formula & symmetry & case & method & fraction of the mode's kinetic energy on an N atom 1.52 Å from the defect's B (larger fraction of 2 such atoms) & proportion of the vibrational mode's kinetic energy carried by an N neighbour 1.52 Å away from the B of the defect (lesser share of 2 such neighbours) & normalized kinetic energy distribution (KED) weight in the mode for a neighboring N atom 1.43 Å away from the defect's B \\
\hline
wurtzite GaN & P63mc & B on Ga's site next to interstitial Be, charge 0, C1 but nearly Cs symmetry, local vibrational mode: the 7th highest of 13, mostly of atoms other than the defect's B and Be, in a phonon gap & DFT (r2SCAN) & 0.39 & 0.37 & 0.07 \\